DFT results

formula	symmetry	functional	result
C₁₃H₁₅BrF₄N₂	Cc, #9	r²SCAN+rVV10	electron occupation of the 4p subshell per bromine atom 5.7; mean energy of the filled bromine 4p states measured from the valence band edge -0.19 eV; electron occupation of the 2p subshell per fluorine atom 5.2; mean energy of the filled fluorine 2p states measured from the valence band edge -6.72 eV
Ga₁₂RhLa₄	Im3̄m, #229	DFT (r2SCAN)	electron occupation of the 4s subshell per gallium atom 1.1; Ga 4s-band center vs. EF (occupied states) -5.83 eV; electron occupation of the 4p subshell per gallium atom 1.9; Ga 4p-band center vs. EF (occupied states) -2.87 eV
CaBaGe₃	Cmcm, #63	DFT (r2SCAN)	electron occupation of the 5p subshell per barium atom 6.0; Ba 5p-band center vs. EF (occupied states) -13.69 eV; electron occupation of the 4s subshell per germanium atom 1.6; Ge 4s-band center vs. EF (occupied states) -8.21 eV; electron occupation of the 4p subshell per germanium atom 3.3; Ge 4p-band center vs. EF (occupied states) -2.39 eV
C₁₄H₁₂N₂O₄	P1̄, #2	r²SCAN+rVV10	electron occupation of the 2p subshell per nitrogen atom 3.6; mean energy of the filled nitrogen 2p states measured from the valence band edge -3.81 eV
Ca2MgZn3Ge4	P-4m2	DFT (r2SCAN)	electron occupation of the 3d subshell per zinc atom 10; Zn 3d-band center vs. EF (occupied states) -7.88 eV; electron occupation of the 4s subshell per germanium atom 1.7; Ge 4s-band center vs. EF (occupied states) -8.65 eV; electron occupation of the 4p subshell per germanium atom 3.9; Ge 4p-band center vs. EF (occupied states) -2.92 eV
Ni₄CaO₈	R3̄m, #166	r²SCAN+U	electron occupation of the 3d subshell per nickel atom 8.0; mean energy of the filled nickel 3d states measured from the valence band edge -4.02 eV; electron occupation of the 2p subshell per oxygen atom 4.9; mean energy of the filled oxygen 2p states measured from the valence band edge -3.72 eV
KSrAsO₄·8H₂O	I4₁md, #109	DFT (r2SCAN)	electron occupation of the 4p subshell per arsenic atom 1.2; mean energy of the filled arsenic 4p states measured from the valence band edge -3.54 eV; electron occupation of the 2p subshell per oxygen atom 5.0; mean energy of the filled oxygen 2p states measured from the valence band edge -2.52 eV
Ga₄InIr₅	P4/mmm, #123	DFT (r2SCAN)	electron occupation of the 4s subshell per gallium atom 1.0; Ga 4s-band center vs. EF (occupied states) -8.57 eV; electron occupation of the 4p subshell per gallium atom 2.2; Ga 4p-band center vs. EF (occupied states) -5.39 eV